Computed values

| Crystal | Symmetry | Functional | Remark | Result |
|---|---|---|---|---|
| KNa2Au3SbP | R3m | PET-OMAD-S (machine-learned potential) | - | bulk modulus 31 GPa |
| LiBaBi | P-6m2 | GW (G0W0@PBE) | - | calculated E_g^dir 0.781 eV |
| HfPdGa | P-6m2 | r2SCAN+SOC | doubtful | average v_F 4.425 10⁵ m/s |
| MgBeCd4Se2Te4 | C2 | PBEsol | doubtful | static dielectric constant 10.8 |